tetragonal Ta (tantalum) [P42/mnm, no. 136], Cu interstitial migration
functional: RPBE on r²SCAN geometries
remark: not checked against measurements
formation energy of the highest transition state for Cu migration, referenced to bulk Cu: 3.29 eV

tetragonal WSi2 (tungsten disilicide) [I4/mmm, no. 139], Au interstitial migration
functional: PBEsol on r²SCAN geometries
remark: not checked against measurements; may not be converged with the cell's size
formation energy of the highest transition state for Au migration, referenced to bulk Au: 7.82 eV

Hf [P63/mmc], Co migration by the interstitial mechanism
functional: PBEsol on r²SCAN geometries
remark: not checked against measurements; a lower path may be missing
formation energy of the highest transition state for Co migration, referenced to bulk Co: 1.40 eV

hexagonal TiB2 (titanium diboride) [P6/mmm, no. 191], Ag interstitial migration
functional: optB86b-vdW on r²SCAN geometries
remark: not checked against measurements; may not be converged with the cell's size
formation energy of the highest transition state for Ag migration, referenced to bulk Ag: 13.54 eV

tetragonal Ti2N (dititanium nitride) [P42/mnm, no. 136], Li interstitial migration
functional: PBEsol on r²SCAN geometries
remark: not checked against measurements
formation energy of the highest transition state for Li migration, referenced to bulk Li: 3.48 eV

MoSi2 [I4/mmm], Ti migration by the interstitial mechanism
functional: DFT (r2SCAN)
remark: not checked against measurements; may not be converged with the cell's size
formation energy of the highest transition state for Ti migration, referenced to bulk Ti: 7.02 eV

cubic W (tungsten) [Pm-3n, no. 223], Cu interstitial migration
functional: RPBE on r²SCAN geometries
remark: not checked against measurements
formation energy of the highest transition state for Cu migration, referenced to bulk Cu: 6.33 eV

hexagonal HfB2 (hafnium diboride) [P6/mmm, no. 191], Cu interstitial migration
functional: optB86b-vdW on r²SCAN geometries
remark: not checked against measurements; may not be converged with the cell's size
formation energy of the highest transition state for Cu migration, referenced to bulk Cu: 9.81 eV

cubic Nb (niobium) [Im-3m, no. 229], Cu interstitial migration
functional: PBEsol on r²SCAN geometries
remark: not checked against measurements
formation energy of the highest transition state for Cu migration, referenced to bulk Cu: 3.09 eV

Zr [P63/mmc], Cu migration by the interstitial mechanism
functional: DFT (r2SCAN)
remark: not checked against measurements; a lower path may be missing
formation energy of the highest transition state for Cu migration, referenced to bulk Cu: 1.80 eV

hexagonal Ti (titanium) [P63/mmc, no. 194], Mn interstitial migration
functional: RPBE on r²SCAN geometries
remark: not checked against measurements
formation energy of the highest transition state for Mn migration, referenced to bulk Mn: 1.50 eV